Simulation summary

crystal	case	method	remark	impurity segregation energy from the most stable site in the tungsten bulk (negative if the impurity is bound) [eV]
interstitial C at the asymmetric 52.2° grain boundary (3 -4 0)/(2 -11 10) (Σ75) in bcc W	site ranked 2 of 135 from the most stable by a learned potential, 0.66 solute atoms per nm²	r2SCAN	not checked against measurements	-2.82